Computed values

## V_O–N complex near the Al2O3/In0.5Ga0.5As(110) interface, 0.3 Å from Al2O3/In0.5Ga0.5As interface 1 on the upper (110) face of In0.5Ga0.5As, within the amorphous Al2O3
r2SCAN meta-GGA results
remark: one site in one model; one charge is only metastable; the glass itself may hold the carrier; includes a wider rearrangement of the stack; the same calculation in HSE06 missed its lab check
0/-1 trap level above the In0.5Ga0.5As valence band edge: 0.68 eV